Simulation summary

At the HSE06-D3(BJ)//r2SCAN+rVV10 level, the reaction O-Ta(NMe2)4* → O-TaH(NMe2)3* + MeN=CH2 (β-hydride elimination; following O-H* + Ta(NMe2)5 → O-Ta(NMe2)4* + HNMe2; the grafted Ta is bonded to one O of the surface) on α-cristobalite SiO₂(101) surface with 4.9 single silanol groups/nm² (periodic cell with a 1.63 nm² cross section) (remark: not checked against measurements) shows a ΔE_rxn (to separated products) of 2.19 eV, a best-site reaction energy to the separated products of 1.89 eV, a ΔE_r to the adsorbed state, before desorption of 1.80 eV and a desorption energy of the gas-phase product of 0.39 eV.

At the LAK on r2SCAN geometries level, an O atom (bonded to 1 In and 3 Ga; to 3 Ga without the defect; 3.57 Å from the defect) at an O vacancy (charge 0; the missing O was bonded to 1 In, 1 Ga and 1 Zn; nearest metals Zn at 2.1 Å, In at 2.3 Å, Ga at 2.5 Å, Ga at 2.6 Å and Zn at 3.2 Å) in amorphous In-Ga-Zn oxide (In:Ga:Zn = 3:2:1) (remark: such values missed their lab check; a learned potential made the glass) shows a ¹⁷O quadrupole coupling C_Q (eQV_zz/h) of 3.99 MHz.

At the DFT (PBEsol) level, a CuBiP₂Se₆ monolayer with the CuInP₂S₆ prototype structure (zero polar displacement, variable-cell relaxed) (remark: not checked against measurements) shows a ΔE relative to the polar state of 53.35 meV per 10-atom cell.

At the HSE06 hybrid DFT level, Cl on O's site next to La on Al's site in alpha-Al2O3 (R-3c) (charge 0, spin 1/2, about C1 symmetry, nucleus: O with 4 Al at 1.86 to 2.09 Å and 1 La at 2.81 Å, 2.81 Å from the atom with the most spin) (remark: this charge is never the stable one) shows a principal component of A(¹⁷O) with the smallest absolute value of -63.2 MHz, an oxygen-17 hyperfine interaction tensor eigenvalue with the middle absolute value of -63.5 MHz, a ¹⁷O principal hyperfine coupling constant (largest in magnitude) of -74.3 MHz and a core correction A_1c to the ¹⁷O Fermi-contact hyperfine coupling of 1.47 MHz.

According to harmonic transition-state theory on optB88-vdW//rev-vdW-DF2, dissociation of adsorbed N₂ into 2 adsorbed N atoms on Rh(100) (remark: the same calculation in rev-vdW-DF2 missed its lab check on barriers) has a base-10 logarithm of the forward reaction rate constant in s⁻¹ at 200 °C of -1.0, a base-10 logarithm of the forward reaction rate constant in s⁻¹ at 300 °C of 1.4, a base-10 logarithm of the forward reaction rate constant in s⁻¹ at 400 °C of 3.2, a log10 of the reverse rate constant in s⁻¹ at 300 °C, per site at unit coverages of -2.6 and a log10 of the probability of reaction per surface impingement from the gas at 300 °C of -9.8.

According to HSE06 on r2SCAN geometries, an O atom (bonded to 3 Ga; 3.24 Å from the defect) at an O vacancy with two H 4.0 and 5.8 Å away (charge +2; as one H on metal and a hydroxyl; the missing O was bonded to 3 Ga; the metals nearest to the vacant site are Ga at 2.1 Å, Ga at 2.2 Å, Ga at 2.6 Å, Ga at 2.8 Å and Ga at 3.0 Å) in amorphous In-Ga oxide (In:Ga = 1:5) (remark: such values missed their lab check; a learned potential made the glass; includes a lasting rearrangement of the glass) has a ¹⁷O quadrupole coupling C_Q (eQV_zz/h) of 5.31 MHz.

At the r2SCAN meta-GGA level, Mg_Ru in a-Ru₅₀Zr₅₀ (mean value over the sites sampled) (remark: not checked against measurements; a learned potential made the glass; some hops end in hardly any well; sites were chosen for an easy hop of the host's atom) shows a migration barrier into a neighboring Ru vacancy of 0.67 eV.

At the HSE06 ΔSCF level, a Si atom (bonded to 2 Si at 2.34 to 2.36 Å and 1 Ge at 2.49 Å; 2.1 Å from the defect's centre; 7.8 Å into the Si0.75Ge0.25 from the interface) at a Si vacancy (charge -1; spin moment 1 μB; 8.9 Å into the Si0.75Ge0.25 from the interface) in a stack of SiO₂/Si₀.₇₅Ge₀.₂₅(001) strained to Si (remark: atoms' shifts narrowly missed their lab check; one small model of the interface; the alloy is an ordered stand-in; the mean of any spin-split line; the frozen core made Si's shifts 12% too large in test molecules) shows a Si 2p BE shift vs. the same atom without the defect of -0.61 eV.

According to r2SCAN meta-GGA, iridium impurity atoms dissolved in Ta (Im-3m, cubic) (remark: this method missed its lab check on differences between solutes) has an equilibrium activation enthalpy of vacancy-assisted diffusion, with its most stable site as the zero of energy of 5.02 eV.

At the r2SCAN+rVV10 level, a freestanding anatase (I41/amd) TiO₂ (101) slab with 6 cation layers (2×1 cell, bare, 2 La_Ti + 1 V_O per 39 Å² cell, dopants in the second cation layer) (remark: not checked against measurements) shows a site-averaged lanthanum effective coordination number of 5.9, an average length of the bonds formed by lanthanum of 2.429 angstrom, an average q_Bader(La) of 2.23 e, a shortest interatomic distance d(La–La) of 3.94 angstrom, a min. V_O–La spacing of 2.18 angstrom and a mean bond-vector change far from the dopant atoms of 0.04 angstrom.

According to r2SCAN meta-GGA, substitutional B on the O site (B_O) in rutile GeO₂ (P4₂/mnm, tetragonal) has a boron displacement from the lattice site in the +3 charge state of 1.75 angstrom.

According to harmonic transition-state theory on r2SCAN+rVV10//rev-vdW-DF2, SiH₂I₂* dissociation to SiH₂I* and I* on the Co/Si-terminated CoSi(100) surface at a preadsorbed Co coverage of 20.5 nm⁻² (simulation cell of 1.17 nm² in the surface plane) (remark: the same calculation in rev-vdW-DF2 missed its lab check on clean surfaces' barriers; the energy of spin polarization is rev-vdW-DF2's; an adsorbed state may be short-lived; the slab's lower magnetic state isn't used; further bonds break past the saddle) has a log10 of the reverse rate constant in s⁻¹ at 300 °C, per site at unit coverages of -14.6.

At the HSE06 hybrid DFT level, F on O's site next to F on O's site in monoclinic ZrO2 (P21/c) (charge +1, spin 1/2, on the O site with 3 Zr at a mean 2.09 Å and the O site with 3 Zr at a mean 2.09 Å, about C1 symmetry, nucleus: F with 3 Zr at 2.20 to 2.29 Å and 1 O at 2.49 Å, part of the defect, 2.21 Å from the atom with the most spin) (remark: in a test radical the isotropic part was over 25% off the all-electron value) shows an isotropic part of the fluorine-19 hyperfine coupling of -3.18 MHz and an axial component b of the fluorine-19 hyperfine interaction (A∥ = a_iso + 2b) of 8.41 MHz.

At the HSE06 + one-dimensional multiphonon theory level, Sn on In's site next to a vacancy of In in bixbyite In2O3 (Ia-3) (on the In site with 6 O neighbours at a mean 2.18 Å and the In site with 6 O neighbours at a mean 2.19 Å, net spin 1 μB at charge +1 and 0 μB at charge 0) (remark: one charge is never the lowest (negative U); a lower electronic state was found; the host also self-traps holes; from an extrapolated curve; such values missed their lab check badly, and real capture can be far faster) shows a direct non-radiative multiphonon capture cross-section for holes at 300 K, defect initially in charge state 0 of 1.5e-15 cm², a direct non-radiative multiphonon capture cross-section for holes at 150 K, defect initially in charge state 0 of 1.3e-15 cm², a direct non-radiative multiphonon capture cross-section for holes at 450 K, defect initially in charge state 0 of 1.6e-15 cm², a hole capture coefficient C_p at 300 K by direct multiphonon capture, initial charge state 0 of 7.7e-09 cm³/s and an activation energy of the hole capture cross section near 300 K for charge state 0 of 0.01 eV.

According to DFT (PBEsol), a 3-atom Al cluster on TiN(111), with a full layer of F in the places of the next N (lowest form found, unreacted with the surface) (remark: the same calculation in r2SCAN+rVV10 missed its lab check; rests on an intact structure that is metastable against reacting with the surface; an idealized termination) has a formation energy per atom with respect to bulk metal of 2.20 eV and an E_b = (E_slab + n E_atom − E_cluster/slab)/n of 1.61 eV.

According to r2SCAN on HSE06 geometries, substitutional W on the In site neighboring substitutional Li on the Zn site (W_In–Li_Zn) in InGaZnO₄ (P2/m, monoclinic) (Ga and Zn ordered in rows, charge 0, spin 1, on the In site with 6 O at a mean 2.19 Å, about C1 symmetry, nucleus: W with 6 O at 1.98 to 2.13 Å, part of the defect and with the most spin) (remark: transition-metal guests' couplings missed their lab check; sensitive to the k-mesh; rough, as it's sensitive to the k-mesh; the orbital term is left out, and may be large; the isotropic part lacks core polarization; in a test radical the isotropic part was over 25% off the all-electron value) has a dipolar hyperfine constant T(¹⁸³W) (A∥ = A_iso + 2T) of 14.1 MHz.

According to PBEsol ΔSCF on HSE06 geometries, an O atom (bonded to 3 Al at 1.72 to 2.02 Å; 2.4 Å from the defect's centre; 2.3 Å into the amorphous Al2O3 from the interface) at an O vacancy (charge 0; 3.8 Å into the amorphous Al2O3 from the interface) in a stack of Si(001)–Al₂O₃ interface (remark: atoms' shifts narrowly missed their lab check; one small model of the interface; includes a wider rearrangement of the stack) has an O 1s core-electron binding energy shift (ΔCEBE), zeroed at the interior average of the amorphous Al₂O₃ film without the defect of -0.91 eV, an initial-state part of ΔE_B(O 1s) w.r.t. the mean E_B of interior sites in amorphous Al₂O₃ with the defect absent of -0.51 eV and a ΔBE(O 1s), final-state component, w.r.t. avg. BE inside defect-free a-Al₂O₃ of -0.40 eV.

At the r2SCAN+rVV10 level, the band of the bend of CH bonded to two C (mixed with the bend of CH bonded to two C and Ru; bend of CH bonded to Al and two C; the 2nd highest in wavenumber of 6 such; one mode per cell) at the reacting site after the step RuCp2 → Ru(C5H5)* + C5H5* on pristine Al(111) (lateral cell size 1.1 nm²) (remark: the product may have lower forms) shows a relative contribution of the named vibration to the band of 56 %.

According to binary-encounter-Bethe (BEB) theory on G0W0 levels//ωB97X-D3(BJ), gaseous Cr(C2Me2)(CO)4 (name: (2-butyne)tetracarbonylchromium) (remark: not checked against measurements) has a Maxwellian EII rate coefficient at kT_e = 2 eV of 8.4e-16 m³/s, a Maxwellian EII rate coefficient at kT_e = 3 eV of 5.4e-15 m³/s, a Maxwellian EII rate coefficient at kT_e = 5 eV of 3.2e-14 m³/s and a Maxwellian EII rate coefficient at kT_e = 10 eV of 1.7e-13 m³/s.

At the PBEsol on HSE06 geometries level, substitutional Lu on the Hf site neighboring substitutional In on the Hf site (Lu_Hf–In_Hf) in baddeleyite-type HfO₂ (charge -1, spin 1/2, about C1 symmetry, nucleus: Hf with 7 O at 2.05 to 2.21 Å, 2.1 Å from the atom with the most spin) (remark: this charge is never the stable one) shows a Voronoi spin population of the atom of -0.012 electrons.

According to r2SCAN+rVV10//rev-vdW-DF2, the reaction Ru(EtCp)(dmpd)* → Ru(dmpd)* + (EtCp)* on Ru(10-11) (dmpd: 2,4-dimethylpentadienyl) (remark: this method puts whole depositions too far uphill) has a reaction energy for separately adsorbed reactants and products of -3.73 eV.

According to r2SCAN-D4//ωB97X-D3(BJ), gaseous LaCl2(NiPr2) (name: dichloro(diisopropylamido)lanthanum) (remark: not checked against measurements) has a first vertical ionization energy of 7.62 eV, an adiabatic ionization energy (AIE) of 7.06 eV, a vertical EA of 0.60 eV, an AEA of 0.98 eV and a vertical detachment energy of the anion of 1.16 eV.

At the HSE06 on r2SCAN geometries level, Ge₃N₄ (P6₃/m, hexagonal) (structure type β-Si₃N₄, shear loading on (0001) parallel to [-12-10], other σ_ij = 0) (remark: the same calculation in r2SCAN missed its lab check) shows a τ_ideal (est. at r2SCAN γ_peak) of 17.7 GPa.

At the ωB97X-D3(BJ) level, the gas-phase protolysis RhF6 + CH3CH(CH3)OH → Rh(CH3CH(CH3)O)F5 + HF (remark: spin-contaminated; a ground state's spin is unsure; a species has a lower, rearranged form) shows a distance between the newly bonded Rh and O atoms in the first product of 2.04 angstrom, a Rh-O Mayer BO (bond formed, product 1) of 0.51 and a Hirshfeld charge of Rh in the first product of 0.88 e.

According to harmonic transition-state theory on rev-vdW-DF2, the reaction Hf(CH3O)(MeCp)2(NH2)* → Hf(CH3OH)(MeCp)2(NH)* on Hf/N-terminated HfN(100) (remark: this method missed its lab check on barriers; a pose with a barely broken bond is lower; the barrier may be far too high, as the path may not begin at the reactant's lowest pose) has a log10(k_rev/s⁻¹) at 300 °C of 6.0.

According to transition-state theory with Eckart tunneling on ωB97M-V//ωB97X-D3(BJ), the protonolysis reaction Pt(NH₂)₃F₃(g) + NH₃(g) → Pt(NH₂)₄F₂(g) + HF(g) (remark: this method missed its lab check on rates; spin-contaminated; part of the path wasn't followed, so the barrier may be higher) has a log10 of the reaction efficiency k/k_coll at 100 °C in the high-pressure limit of -14.3, a log10 of the reaction efficiency k/k_coll at 200 °C in the high-pressure limit of -12.5, a log10 of the reaction efficiency k/k_coll at 300 °C in the high-pressure limit of -11.3 and a log10 of the reaction efficiency k/k_coll at 400 °C in the high-pressure limit of -10.5.

According to rev-vdW-DF2, the band of the skeletal bend at B bonded to two F and Ir (mixed with the Ir-B stretch of B bonded to two F and Ir; symmetric B-F stretch of F bonded to B; the higher in wavenumber of 2 such; one mode per cell) at the reacting site before the step F* + BF2* → BF3 (earlier: BF3 dissociates at its bond to F) on pristine Ir(111) (lateral cell size 1.0 nm²) (remark: such values missed their lab check in r2SCAN+rVV10) has a ν̃_harm of 560 cm⁻¹.

According to r2SCAN+rVV10 on rev-vdW-DF2 geometries, an ordered monolayer of the thiol C6H6S (R-SH → RS* + ½ H2, R = phenyl) on clean copper (110) surface (3.72 molecules/nm², 1 per cell) (remark: not checked against measurements) has a work function of the unfunctionalized surface of 4.55 eV.

According to LAK with a full core hole on r2SCAN geometries, an O atom (neighbours Ga at 1.97 Å (which has 6 O), In at 2.06 Å (5 O), In at 2.22 Å (6 O), Ga at 2.30 Å (5 O); 2.05 Å from the defect) at an O vacancy (charge +2; the missing O was bonded to 2 In and 1 Ga; nearest metals In at 2.2 Å, In at 2.2 Å, Ga at 2.9 Å, In at 3.1 Å and Ga at 3.2 Å) in amorphous In-Ga mixed oxide with a molar In-to-Ga ratio of 2:1 (smeared by 1 eV, energy axis anchored to the peak position measured for ZnO) (remark: not checked against measurements; a learned potential made the glass) has a maximum cross-section σ_max of the 1st of 3 O K-edge absorption peaks of 0.89 Mb, an O K-edge absorption cross section at the 2nd of 3 peaks of 0.59 Mb and an absolute height of the 3rd of 3 oxygen K-edge absorption peaks of 0.69 Mb.

At the HSE06+D3(BJ) level, an O vacancy near the interface of amorphous Al2O3 on monolayer WSe2 (4.3 Å into the amorphous Al2O3 from interface 2, at a site bonded to 3 Al, Fermi level at the VBM of monolayer WSe2, against O2 molecules) (remark: one site in one model; includes a wider rearrangement of the stack; the defect moves or rebonds away from this site; not converged with the cell's size; a lower structure may be missing; not checked against measurements) shows a formation energy of the +2 charge state of 2.02 eV.

At the PBE0-D3(BJ)/SMD//B3LYP-D4 level, the aqueous oxidation of the Ge-Ge bond of GeH2(OH)-GeH3 (a cluster model of germanium) by ClO⁻ (3 further explicit waters, etchant at 1 mol/L, multistep oxidation) (remark: this method missed its lab check; the change with temperature is unreliable; only the oxidant's O transfer was searched, and its Cl transfer may be much faster; ωB97M-V's barriers for Ge and SiGe are far above those from measured etch rates) shows a log₁₀(k_TST/s⁻¹) per bond (80 °C, [etchant] = 1 M) of -0.5.

According to r2SCAN (VASP), aluminum on a cadmium site at an I2-type (0001) stacking fault in CdSe (P6₃mc, hexagonal) (charge state +1, relative to its bulk site on the lower-energy side of the polar fault) (remark: not checked against measurements; uncertain by about 0.01 eV from the potential step across the fault) has an E_seg (cubic stacking, 0.4 Å from the fault midplane toward the cation face) of 0.023 eV, a site energy at 3.1 Å from the fault center toward the anion face (cubic stacking) of -0.004 eV, an E_site at d = 4.0 Å from the fault center (cation-face side, hexagonal layer) of 0.051 eV and an E_site at d = 11.1 Å from the fault center (cation-face side, hexagonal layer) of 0.052 eV.